Simulation summary

1. HfO7Sr3Ti [I4mm, No. 107]: MS2 average electron effective mass 0.70 m_e
2. ordered Hf0.5Zr0.5SiO4 [Amm2, No. 38], at 6 GPa: rev-vdW-DF2 average electron effective mass 0.37 m_e
3. La2O7Sn2 pyrochlore, cell parameters taken from La2Pt2O7: PBEsol average electron effective mass 0.38 m_e
4. CdSnO3 [R32], +3% biaxial strain in the (0001) plane: PBEsol average electron effective mass 0.13 m_e
5. BaSrZr2O6 [Fm-3m]: WC average electron effective mass 0.47 m_e
6. Ag2S4SrZr [Cmm2, No. 35]: PBE average electron effective mass 0.57 m_e
7. ordered Cd0.5Zn0.5S [P3m1, No. 156]: revPBE average electron effective mass 0.16 m_e
8. As4Cl3P3 [Pc, No. 7], +1.5% equibiaxial strain in (001): PBE+D3 average electron effective mass 0.51 m_e
9. ordered In0.125Ga0.375Al0.5N [Cm, No. 8]: LDA average electron effective mass 0.24 m_e
10. HfO4Si [P-42_1m, No. 113], at 10 GPa: LDA average electron effective mass 1.31 m_e
11. ordered Na0.5Li0.5TaO3 [Amm2, No. 38]: PBE average electron effective mass 0.49 m_e
12. B2N6Sc3Y [Cm, No. 8], -1% equibiaxial strain in (100): PBEsol average electron effective mass 1.19 m_e
13. Ba3O9Ti2Zr [Pmm2, No. 25], at 1.5 GPa: r²SCAN average electron effective mass 0.81 m_e
14. F3Rh [R-3c, No. 167]: PBE (remark: doubtful) average electron effective mass 7.67 m_e
15. La3N3O4Ti2 [I-4m2, No. 119]: PBEsol average electron effective mass 0.43 m_e
16. BrCsITl [P4/mmm, No. 123]: PBE average electron effective mass 0.49 m_e